First-principles data

- Mg3GeTe (space group R-3m, #166): r2SCAN+rVV10 modulus of rigidity (G) 19 GPa, elastic modulus 47 GPa
- Mg2ZnBeTe4 (space group Pmn21, #31): r2SCAN+rVV10 modulus of rigidity (G) 19 GPa, elastic modulus 50 GPa
- Ca2ZnHfO5 (space group Pnma): r²SCAN modulus of rigidity (G) 59 GPa, elastic modulus 154 GPa
- Ir3O7 (space group C2/c): r²SCAN modulus of rigidity (G) 100 GPa, elastic modulus 260 GPa
- Ti3Al6Ge (space group Cmmm): GGA-PBEsol modulus of rigidity (G) 72 GPa, elastic modulus 178 GPa
- Zn2In2N3 (space group P-3m1): r²SCAN modulus of rigidity (G) 35 GPa, elastic modulus 96 GPa
- RbTiO2 (space group R-3m, #166): r²SCAN modulus of rigidity (G) 61 GPa, elastic modulus 155 GPa
- Ni(HCO3)2 (space group P21/c): r2SCAN+U modulus of rigidity (G) 22 GPa, elastic modulus 57 GPa
- Ag5Pb3Zn8In(AsO4)12 (space group C2, #5): r²SCAN modulus of rigidity (G) 33 GPa, elastic modulus 90 GPa
- LiAgCdGeS4 (space group I-4, #82): r²SCAN modulus of rigidity (G) 18 GPa, elastic modulus 47 GPa
- Ti3GeO8 (space group P-4m2, #115): r²SCAN modulus of rigidity (G) 59 GPa, elastic modulus 160 GPa
- Al12O17 (space group P63/mmc, #194): r²SCAN modulus of rigidity (G) 79 GPa, elastic modulus 205 GPa
- OsAl2 (space group I4/mmm, #139): r2SCAN+rVV10 modulus of rigidity (G) 160 GPa, elastic modulus 382 GPa
- Sr5CuO3(O2)3 (space group P2/c, #13): r2SCAN+U+rVV10 modulus of rigidity (G) 38 GPa, elastic modulus 100 GPa
- Zn4B6O13 (space group I-43m): r²SCAN modulus of rigidity (G) 95 GPa, elastic modulus 247 GPa
- InPS4 (space group I-4, #82): r²SCAN modulus of rigidity (G) 13 GPa, elastic modulus 33 GPa
- Li2NiSn (space group F-43m, #216): r2SCAN+rVV10 modulus of rigidity (G) 42 GPa, elastic modulus 105 GPa
- Pb2Sc7N6 (space group P63/mmc): r2SCAN+rVV10 modulus of rigidity (G) 90 GPa, elastic modulus 217 GPa
- CoBO3 (space group R-3c, #167): r²SCAN modulus of rigidity (G) 162 GPa, elastic modulus 397 GPa
- KSc6Te6Se3 (space group P-31m): r2SCAN+rVV10 modulus of rigidity (G) 16 GPa, elastic modulus 40 GPa
- GaAlS3 (space group Cc, #9): r2SCAN+rVV10 modulus of rigidity (G) 28 GPa, elastic modulus 68 GPa
- SbAsO4 (space group P21/m): r2SCAN+D4 modulus of rigidity (G) 22 GPa, elastic modulus 54 GPa
- NaCdZn2GaSe4S (space group P212121, #19): r²SCAN modulus of rigidity (G) 21 GPa, elastic modulus 56 GPa
- ordered Sr0.5Ca0.5NiBN (space group Pmma, #51): r2SCAN+rVV10 modulus of rigidity (G) 70 GPa, elastic modulus 179 GPa